Calculated properties

Formula; Space group; Method; Remark; Average electron effective mass [m_e]
YInSe2; R3m; PBEsol; doubtful: the gap is so narrow that the bands may be inverted; 0.36